DFT-r2SCAN gives Co3LaP2 (space group C2/m) a net magnetic moment μ of 0.0 μB per atom.
r2SCAN+U+rVV10 predicts that Fe3Cl8 (space group C2/m) has a net magnetic moment μ of 0.0 μB per atom.